Computed values

crystal, symmetry, functional, atomic volume [Å³/atom]
Ge2Se3, R-3m, r2SCAN+rVV10, 22.1